Computed values

Within ωB97M-V//r²SCAN+rVV10, the reaction Ru(tmm)(CO)3 → Ru(tmm)(CO)2* + CO (Ru(tmm)(CO)3 = tricarbonyl(trimethylenemethane)ruthenium) on pristine amorphous HfO$_2$ (supercell area of 1.19 nm²) (remark: not checked against measurements; one patch of a glass that a learned potential made) is found to have a reaction energy with the products still adsorbed, referenced to the separated reactants of -0.86 eV, a reaction energy from the separated reactants to the separated products of -0.47 eV and a gaseous product desorption energy of 0.39 eV. The reaction C5H13O3Si* + H2O → C5H14O3Si + OH* at a full inhibitor layer of trimethoxy(propyl)silane (bound by Si(nPr)(OMe)3 + H* → SiC5H13O2* + CH4O; 1.8 per nm²) on TiN(111), with a full layer of O in the places of the next N, and H on one O in three (1.62 nm² cell) was studied in RPBE//r²SCAN+rVV10 (remark: r2SCAN+rVV10 missed its lab check on layers' densities and losses), where its reaction energy with the products still adsorbed, referenced to the separated reactants equals -0.70 eV, its reaction energy from the separated reactants to the separated products equals -0.54 eV and its gaseous product desorption energy equals 0.16 eV. Within optB88-vdW//r²SCAN+rVV10, the reaction HfI4 → HfI3* + I* at a full inhibitor layer of butylphosphonic acid (bound by BuPO3H2 → PC4H10O3* + ½ H2; 5.4 per nm²), less one molecule per cell, on bare (111) face of copper (supercell area of 1.48 nm²) (remark: not checked against measurements; the inhibitors move aside, over an unknown barrier; the reference layer relaxed to a lower form) is found to have a reaction energy with the products still adsorbed, referenced to the separated reactants of -0.67 eV. The reaction Ru(EtCp)2 → RuC14H17* + H* (Ru(EtCp)2 = bis(ethylcyclopentadienyl)ruthenium) at a full inhibitor layer of (dimethylamino)trimethylsilane (bound by SiMe3(NMe2) → SiC3H9* + C2H6N*; 0.7 per nm²) on SiO$_2$ (amorphous, dried, strained exposed Si, 1.4 free OH/nm²) (supercell area of 1.45 nm²) was studied in HSE06-D3(BJ)//r²SCAN+rVV10 (remark: not checked against measurements; one patch of a glass that a learned potential made; the slab has a lower form), where its reaction energy with the products still adsorbed, referenced to the separated reactants equals -0.38 eV. The reaction HfCl4 → HfCl3* + Cl* at a full inhibitor layer of aniline (bound by aniline → C6H6N* + ½ H2; 3.5 per nm²) on W(110), with half a layer of O in threefold hollows (2×1) (1.70 nm² cell) was studied in optB88-vdW//r²SCAN+rVV10 (remark: not checked against measurements), where its reaction energy with the products still adsorbed, referenced to the separated reactants equals 0.68 eV. The reaction Si(OH)(OtBu)3 → C12H27O4Si* + H* (by O-H scission; Si(OH)(OtBu)3 = tris(tert-butoxy)(hydroxy)silane) at a full inhibitor layer of (dimethylamino)trimethylsilane (bound by SiMe3(NMe2) → SiC5H14N* + ½ H2; 1.9 per nm²), less one molecule per cell, on bare (0001) face of ruthenium (supercell area of 1.57 nm²) was studied in rev-vdW-DF2//r²SCAN+rVV10 (remark: not checked against measurements), where its reaction energy with the products still adsorbed, referenced to the separated reactants equals -1.01 eV.